Simulation summary

SiO2 (silicon(IV) oxide) (No. 5), neutral Si vacancy defect (Vac_Si) (site 2 of 3), O-rich environment, 24 atoms per supercell by r2SCAN (remark: doubtful: it includes the strain energy of another functional's geometry) → formation energy 7.56 eV
L12 Pt3Pb (No. 221), neutral Pt vacancy defect (Vac_Pt), Pb-rich environment, 32 atoms per supercell by MACE-MPA-0 (machine-learned potential) → formation energy 0.21 eV
In2O3 (indium sesquioxide) (No. 160), neutral O vacancy defect (Vac_O) (site 2 of 3), O-rich environment, 35 atoms per supercell by MACE-MPA-0+D3(BJ) (machine-learned potential) → formation energy 3.61 eV
Zn4S3Se (P3m1), neutral Zn vacancy (site 4 of 4), 32-atom cell, from the pure elements by PBEsol+D3(BJ) (remark: doubtful: it includes the strain energy of another functional's geometry) → formation energy 3.76 eV
W4Ge3Si5 (Amm2), neutral Si vacancy (next to 1 Ge, 4 Si and 5 W), 24-atom cell, from the pure elements by r2SCAN → formation energy 2.50 eV
Al2AsP (No. 115), neutral As vacancy defect (Vac_As), relative to the pure elements, supercell of 32 atoms by rSCAN (remark: doubtful: it includes the strain energy of another functional's geometry) → formation energy 4.53 eV
γ-InSe (R3m), neutral Se vacancy (site 1 of 2), 28-atom cell, Se-rich by SevenNet-l3i5+D3(BJ) (machine-learned potential) → formation energy 2.00 eV
Ti2HfCN2 (No. 156), neutral Hf vacancy defect (Vac_Hf), relative to the pure elements, supercell of 24 atoms by PET-OMat-S (machine-learned potential) → formation energy 4.93 eV
fcc aluminium, neutral N interstitial (N_i), relative to the pure elements, supercell of 27 atoms by SCAN (remark: doubtful: it includes the strain energy of another functional's geometry) → formation energy -1.27 eV
Pb2SSe (No. 166), neutral Pb vacancy defect (Vac_Pb), relative to the pure elements, supercell of 28 atoms by LDA (remark: doubtful: it includes the strain energy of another functional's geometry) → formation energy 2.17 eV
GeSi2N4 (No. 9), neutral N vacancy defect (Vac_N) (site 4 of 4), relative to the pure elements, supercell of 28 atoms by SevenNet-l3i5 (machine-learned potential) → formation energy 5.15 eV
YScSi2O7 (C2/m), neutral O vacancy (site 5 of 5), 44-atom cell, from the pure elements by PBE (remark: doubtful: it includes the strain energy of another functional's geometry) → formation energy 5.57 eV